First-principles data

Crystal, Space group, Case, Method, Remark, a_iso(¹¹⁹Sn) [MHz], Anisotropic part (A∥ − a)/2 of the ¹¹⁹Sn hyperfine interaction [MHz]
cassiterite (stannic oxide), -, "Al_Sn–Sb_Sn, charge +1, spin 1/2, about C1 symmetry, nucleus: Sn with 6 O at 2.06 to 2.09 Å, 3.67 Å from the atom with the most spin", HSE06, the isotropic part lacks core polarization, 21.4, -0.43
monoclinic hafnium dioxide, #14, "Sn_Hf–W_Hf, charge -2, spin 1, about C1 symmetry, nucleus: Sn with 4 O at 2.16 to 2.47 Å, part of the defect, 3.25 Å from the atom with the most spin", HSE06, the isotropic part lacks core polarization, 16.8, -3.98